DFT results

According to DFT (PBEsol), an Ag substitutional on Co (Ag_Co) in Co3Si (P63/mmc, #194) (1-in-18 replacement) has a substitution energy of 2.11 eV.

At the HSE06 hybrid DFT level, a (001) film of potassium manganate(VII) (approximately 11 Å thick, with S on the outermost O sites) shows an electron affinity of 5.36 eV.

According to DFT (PBEsol), Cs2PuCl6 (P-3m1) has a lattice constant a of 7.371 Å and a lattice constant c of 6.029 Å. Experiment gives it a = 7.44, c = 6.04 Å (J1_13 type).

At the r2SCAN meta-GGA level, a neutral S vacancy in SrLaAuSTe2 (Cmcm) (36-atom cell, from the pure elements) shows a defect formation energy of 2.39 eV.

According to DFT (PBEsol), TiNbGaC (P-6m2) has a density of states within about 0.4 eV of the Fermi level of 0.323 states/eV per atom, a shear modulus (Hill average) of 114.2 GPa, a Young's modulus (Hill average) of 281.4 GPa, an elastic constant C11 of 323.3 GPa, an elastic constant C12 of 107.2 GPa and an elastic constant C13 of 106.8 GPa.

According to r2SCAN meta-GGA, Cd2Hg3SeTe4 (C2, #5) has a mean distance from Cd to its 4 nearest neighbours of 2.798 Å and a mean distance from Hg to its 4 nearest neighbours of 2.819 Å.

According to DFT-LDA, the (100) face of CaFHO (Pmn21, #31) (5.3-Å-thick slab) has an electron affinity of 1.80 eV.

According to SOGGA, the (110) surface of Co3Zn (P4/mmm) (8.9 Å film) has a surface energy of 2.54 J/m².

According to DFT (PBEsol), a Co substitutional on Ni (Co_Ni) (site 4 of 4) in Ni12Pt2Si7 (P-6, #174) (4.17% Co doping) has a density of states within about 0.4 eV of the Fermi level of 0.482 states/eV per atom, a spin polarisation near the Fermi level of -3.17 %, a net spin moment of the cell of 0.540 μB and a largest spin moment on one atom of 0.423 μB.

At the DFT (PBEsol) level, an Ag substitutional on Mn (Ag_Mn) in Al6Mn (Cmcm, #63) (1-in-6 replacement) shows a substitution energy of 1.86 eV.

At the HSE06 hybrid DFT level, YAl5N6 (P2/m) shows a calculated band gap of 3.13 eV.

According to HSE06 hybrid DFT, the (100) face of Al2Co2Ni3 (C2/m, #12) (11.2-Å-thick slab) (remark: doubtful) has a work function of 4.06 eV.

At the MACE-MPA-0 (machine-learned potential) level, a Sb substitutional on Bi (Sb_Bi) in bismuth orthoborate (P21/c, #14) (1-in-8 replacement) shows a substitution energy of 0.16 eV.

At the r2SCAN-L level, the (100) face of Al2Ni2Sc (P4/nmm, #129) (3.8-Å-thick slab) shows a density of states within about 0.2 eV of the Fermi level of 0.705 states/eV per atom.

At the HSE06 hybrid DFT level, the (11-20) face of Mg2Pb2S5Sn (R3m, #160) (5.9-Å-thick slab) shows a calculated band gap of 1.28 eV.

At the BEEF-vdW level, an As substitutional on Ge (As_Ge) in GeRuTi (Pnma, #62) (1-in-8 replacement) shows a density of states within about 0.4 eV of the Fermi level of 0.618 states/eV per atom.

At the DFT (PBEsol) level, the (101) surface of scheelite-type CaMoO4 (I41/a) (14.2 Å film) shows an electron affinity of 2.66 eV.

According to MACE-MPA-0 (machine-learned potential), a neutral missing N atom (v_N) (next to 1 Al, 2 Ga and 1 Y) in Al2GaN4Y (Pm, #6) (32-atom supercell, referenced to the pure elements) has a defect formation energy of 2.57 eV.

According to r2SCAN meta-GGA, a Nb substitutional on Ta (Nb_Ta) (site 1 of 2) in C4HfTa3 (I4/mmm, #139) (1-in-12 replacement) has a substitution energy of 0.08 eV.

At the r2SCAN+SOC level, a Si substitutional on Ga (Si_Ga) in Cr3GaN (R-3m, #166) (1-in-7 replacement) shows a substitution energy of -0.28 eV.

At the r2SCAN meta-GGA level, Ga4Ir3La2Mg (P-4m2, #115) shows a lattice constant a of 4.206 Å, a lattice constant c of 11.06 Å, a density of 9.829 g/cm³, a mean distance to the nearest neighbour of 2.690 Å and a mean distance from Ir to its 5 nearest neighbours of 2.592 Å.

At the DFT (PBEsol) level, a Cd substitutional on Co (Cd_Co) (14-fold site) in antiperovskite tetracobalt nitride (6.25% Cd doping) shows a density of states within about 0.4 eV of the Fermi level of 1.171 states/eV per atom, a spin polarisation near the Fermi level of -71.65 %, a net spin moment of the cell of 22.26 μB and a largest spin moment on one atom of 1.840 μB.

At the HSE06 hybrid DFT level, a (100) film of Y8Ti (about 10 Å thick ({110} on the underlying cubic axes)) shows a calculated band gap of 0.00 eV.

At the rMS-RPBEl level, the (100) surface of YAu4 (C2/m) (10.0 Å film) shows a density of states within about 0.2 eV of the Fermi level of 0.390 states/eV per atom.

At the r2SCAN meta-GGA level, neutral N at an interstitial site (N_i) in IGZO (R3m, #160) (calculated in a cell of 28 atoms) shows a largest shift of a host atom of 0.698 Å.

According to r2SCAN+D3(BJ), Bi2Sb2SeTe5 (P2/m, #10) has a hole mass (harmonic mean over directions) of 0.118 m_e, a median energy of the optical transitions of 2.062 eV and an energy of mixing from Sb4SeTe5 and Bi4SeTe5 in the P2/m structure of 4.883 meV/atom.

At the MS-B86bl level, a (10-11) film of Ag2Pd7 (~11 Å thick ({311} of the parent cubic lattice), outermost Ag replaced by Au) shows a work function of 4.93 eV.

At the BEEF-vdW level, Cu3FrNa2P2 (R-3m, #166) shows a mean electron mass of 0.23 electron masses.

According to HSEsol, BaGe2Ni (P21/m, #11) has a density of states within about 0.4 eV of the Fermi level of 0.442 states/eV per atom.

According to HSE03, beta-tungsten has a calculated band gap of 0.00 eV. Experimentally, W (Pm-3n) has a band gap of 0 eV (β, a metal, no gap).

According to r2SCAN meta-GGA, a neutral missing Ti atom (v_Ti) in Mg6TiY (P4/mmm, #123) (32-atom supercell, referenced to the pure elements) has a defect formation energy of 0.63 eV.

At the DFT (PBEsol) level, Au4Ag3In2 (C2/m) shows an energy of formation of -0.13 eV per atom.